{"formula": "Cs2SCl4IBr", "sg": "I4mm", "xc": "LDA", "remark": "doubtful: it includes the strain energy of another functional's geometry", "ΔH_f [eV atom⁻¹]": -1.23}
{"formula": "LaRh₂SiAs", "sg": "I4mm", "xc": "r2SCAN+SOC", "ΔH_f [eV atom⁻¹]": -1.10}
{"formula": "B₅N₃PAs", "sg": "Imm2", "xc": "HSE", "ΔH_f [eV atom⁻¹]": -0.32}
{"formula": "SrMg₂Cu", "sg": "R3m", "xc": "r2SCAN+SOC", "ΔH_f [eV atom⁻¹]": 0.01}
{"formula": "Cd3Zn4Te7", "sg": "R3m", "xc": "LDA", "ΔH_f [eV atom⁻¹]": -0.38}
{"formula": "NbWCuAl₃", "sg": "R3m", "xc": "GGA-PBEsol", "ΔH_f [eV atom⁻¹]": -0.26}
{"formula": "Be₂Nb", "sg": "P6/mmm", "xc": "GGA-PBEsol", "ΔH_f [eV atom⁻¹]": -0.17, "expt.": "Be2Nb (Fd-3m): formation enthalpy = -61.09 kJ/mol (298.15 K)"}
{"formula": "Bi2Sb4O8S", "sg": "P-1", "xc": "HSE", "ΔH_f [eV atom⁻¹]": -1.09}
{"formula": "α-Ga4GeO8", "sg": "C2/m", "xc": "LDA", "remark": "doubtful: it includes the strain energy of another functional's geometry", "ΔH_f [eV atom⁻¹]": -2.10}
{"formula": "Cs₂Na₂HgAs₂", "sg": "R-3m", "xc": "PET-MAD-S 1.6 (machine-learned potential)", "ΔH_f [eV atom⁻¹]": -0.48}
{"formula": "Au₂CdSnTe₄", "sg": "I-42m", "xc": "LAK", "remark": "doubtful: it includes the strain energy of another functional's geometry", "ΔH_f [eV atom⁻¹]": -0.25}
{"formula": "Zn₃WN₄", "sg": "I-42m", "xc": "r²SCAN", "ΔH_f [eV atom⁻¹]": -0.41}
{"formula": "NbRh₂Cu", "sg": "P4/mmm", "xc": "vdW-DF3-opt1", "ΔH_f [eV atom⁻¹]": -0.40}
{"formula": "Sr₃Sc₂O₇", "sg": "I4/mmm", "xc": "GGA-PBEsol", "ΔH_f [eV atom⁻¹]": -2.84}
{"formula": "Cs₂Ag₂Cd₂Te₃Se", "sg": "C2", "xc": "optB88-vdW", "ΔH_f [eV atom⁻¹]": -0.69}
{"formula": "AgZnBiO₄", "sg": "I-4", "xc": "r²SCAN", "ΔH_f [eV atom⁻¹]": -0.77}
{"formula": "Co₃V₂O₈", "sg": "P-1", "xc": "HSE", "ΔH_f [eV atom⁻¹]": -2.06}
{"formula": "HfNiSn", "sg": "P6₃/mmc", "xc": "HSE", "remark": "doubtful: it includes the strain energy of another functional's geometry", "ΔH_f [eV atom⁻¹]": -0.45}
{"formula": "Ti₅Ag", "sg": "Cmmm", "xc": "r2SCAN+rVV10", "ΔH_f [eV atom⁻¹]": 0.07}
{"formula": "HfZrZn2", "sg": "P4/mmm", "xc": "r²SCAN", "ΔH_f [eV atom⁻¹]": -0.28}
{"formula": "Mg₂CdZn₃Te₆", "sg": "P3m1", "xc": "r²SCAN", "ΔH_f [eV atom⁻¹]": -0.71}
{"formula": "YLu₂Cd₃", "sg": "P-3m1", "xc": "r²SCAN", "ΔH_f [eV atom⁻¹]": -0.37}
{"formula": "MgZrN2", "sg": "I41/amd", "xc": "SG4", "ΔH_f [eV atom⁻¹]": -1.44}
{"formula": "Ge₂Si", "sg": "Imma", "xc": "MACE-MPA-0 (machine-learned potential)", "ΔH_f [eV atom⁻¹]": 0.01}
{"formula": "NaHSe", "sg": "R3m", "xc": "RPA@r2SCAN", "remark": "doubtful: it includes the strain energy of another functional's geometry", "ΔH_f [eV atom⁻¹]": -0.73, "expt.": "NaHSe (phase not stated): formation enthalpy = -0.402 eV/atom (298 K)"}
{"formula": "Ga₅AlAs₆", "sg": "P31m", "xc": "LDA", "remark": "doubtful: it includes the strain energy of another functional's geometry", "ΔH_f [eV atom⁻¹]": -0.33}
{"formula": "Mg₂SiGeAs₄", "sg": "I-4", "xc": "SG4", "ΔH_f [eV atom⁻¹]": -0.21}
{"formula": "Li2GeSSe2", "sg": "Cmc21", "xc": "GGA-PBEsol", "ΔH_f [eV atom⁻¹]": -0.80}
{"formula": "Nb₂O₅", "sg": "P2₁/m", "xc": "r2SCAN+D3(BJ)", "ΔH_f [eV atom⁻¹]": -2.83, "expt.": "Nb2O5 (phase not stated): formation enthalpy = -1903.3 kJ/mol"}
{"formula": "YNi₂SiP", "sg": "I4mm", "xc": "HSE", "ΔH_f [eV atom⁻¹]": -1.06}
{"formula": "HfZrGe", "sg": "P4/nmm", "xc": "MACE-MPA-0 (machine-learned potential)", "ΔH_f [eV atom⁻¹]": -0.64}
{"formula": "RbKTe", "sg": "P4/nmm", "xc": "r²SCAN", "ΔH_f [eV atom⁻¹]": -1.20}